Computed values

RPBE gives a regular C-O bond near the interface of SiO2 on 4H-SiC(1-100) (0.4 Å into the amorphous SiO2 from interface 1, total charge 0, reaction: C-O + H2O → C-OH + H-O) (remark: one path at one site in one model; may include a change elsewhere in the stack; not checked against measurements) an energy of the transition state relative to the neutral site alone and H2O in the gas of 2.96 eV.